Simulation summary

| Formula | measured | Method | Remark | Result |
|---|---|---|---|---|
| tantalum carbide/gallium arsenide (001) metal-semiconductor junction | - | r2SCAN with HSE06 band edges | this method failed a lab check: a barrier's change between two contacts on one III–V crystal; this method failed a lab check: a barrier's change between two nitrides or other such compounds on Si or Ge | electron barrier 0.447 eV; hole barrier 0.778 eV |
| tetragonal molybdenum dioxide (100) on praseodymium oxyiodide (001) | - | r2SCAN+rVV10 with HSE06 band edges | this method failed a lab check: a barrier's change between two metals on one substrate; 4f levels left out | electron barrier 3.76 eV; hole barrier 0.564 eV |
| iron germanide/silicon(001) metal-semiconductor junction | - | r2SCAN with HSE06 band edges | - | electron barrier 0.451 eV; hole barrier 0.668 eV |
| neodymium monosulfide (100) on titanium dioxide (100) [P4₂/mnm] | - | r2SCAN+rVV10 with HSE06 band edges | this method failed a lab check: a barrier's change between two metals on one substrate; 4f levels left out | electron barrier 0.469 eV; hole barrier 2.91 eV |
| I4/m Ti5Se4(110) on P-3m1 La2O2Se(0001) | - | r2SCAN+rVV10 with HSE06 band edges | this method failed a lab check: a barrier's change between two metals on one substrate | electron barrier 0.935 eV; hole barrier 2.33 eV |
| monolayer SnSe on PdTe2 | - | r2SCAN+rVV10 with HSE06 band edges | this method failed a lab check: a barrier's change between two contacts, against spectra | electron barrier 1.10 eV; hole barrier 0.446 eV |
| gallium nitride/amorphous Al₂Si₂O₇ interface | - | r2SCAN with hybrid band edges | a learned potential made the glass; this method failed a lab check: barrier for electrons | electron barrier 3.72 eV |
| LaZn(100) on sodium hydride (100), coincidence cell 2 | - | r2SCAN+rVV10 with HSE06 band edges | this method failed a lab check: a barrier's change between two metals on one substrate | electron barrier 1.38 eV; hole barrier 3.52 eV |
| P42/mnm TaO2(100) on P63/mmc MoS2(0001) | - | r2SCAN+rVV10 with HSE06 band edges | this method failed a lab check: a barrier's change between two metals on one substrate | electron barrier 0.282 eV; hole barrier 1.16 eV |
| lanthanum monosulfide (100) on AlGaAs₂(100) [zincblende (110)] | - | r2SCAN+rVV10 with HSE06 band edges | this method failed a lab check: a barrier's change between two metals on one substrate | electron barrier 0.987 eV; hole barrier 0.763 eV |
| zirconium/InAlP₂(110) metal-semiconductor junction | - | r2SCAN with HSE06 band edges | this method failed a lab check: a barrier's change between two contacts on one III–V crystal; this method failed a lab check: a barrier's change between two nitrides or other such compounds on Si or Ge | electron barrier 0.936 eV; hole barrier 1.30 eV |
| Fm-3m Pt(111) on F-43m CdS(111)A | Pt on CdS: Schottky barrier for electrons 1.1 eV (298 K, chemically prepared surface, photoresponse) | r2SCAN+rVV10 with HSE06 band edges | this method failed a lab check: a barrier's change between two metals on one substrate | electron barrier 1.16 eV; hole barrier 0.945 eV |
| molybdenum phosphide (101̄1) on Sm₂O₂Te(101) | - | r2SCAN+rVV10 with HSE06 band edges | this method failed a lab check: a barrier's change between two metals on one substrate; 4f levels left out | electron barrier 0.887 eV; hole barrier 1.14 eV |
| gold(111) deposited on zirconium silicate (100) (zircon type) | - | r2SCAN+rVV10 with HSE06 band edges | - | electron barrier 2.36 eV |
| terbium arsenide (100) on palladium sulfide (001) | - | r2SCAN+rVV10 with HSE06 band edges | this method failed a lab check: a barrier's change between two metals on one substrate; 4f levels left out | electron barrier -0.0388 eV; hole barrier 0.920 eV |
| CuPd(110) on Al2O3(11−20) (corundum structure) | - | r2SCAN+rVV10 with HSE06 band edges | - | electron barrier 3.49 eV |